Computed values

We ran r²SCAN on an unrelaxed geometry taken from a crystal on gaseous Mn(C5H4tBu)2 (from the crystal with space group P21/c, 2 formula units per primitive cell) and found that its energy of the S = 3/2 state relative to the S = 1/2 state is 95 kJ/mol and its energy of the S = 5/2 state relative to the S = 1/2 state is 152 kJ/mol.